Calculated properties

Compound; Symmetry; Functional; net magnetization [Bohr magnetons per atom]
TaNbSn; Pnma, no. 62; r²SCAN; 0.00
Zn2TeI2; I-4m2; r²SCAN+rVV10; 0.00
RbGeBr3; Pmc2_1, no. 26; r²SCAN+rVV10; 0.00
GaF2; Cmc2_1, no. 36; r²SCAN; 0.00
Ta6PdAl; Pm-3, no. 200; r²SCAN+rVV10; 0.00
MgB4; C2/m, no. 12; r²SCAN; 0.00
Rh3ZnAl2; P4/mmm; r²SCAN; 0.00
AcPo; Fm-3m, no. 225; r²SCAN+rVV10; 0.00
AcGaO; P2_1/m, no. 11; r²SCAN; 0.00
BaAgH3; Pm-3m; r²SCAN; 0.00
Zr2P3S; P4mm, no. 99; GGA-PBEsol; 0.00
SrNbN2; R-3m; r²SCAN; 0.00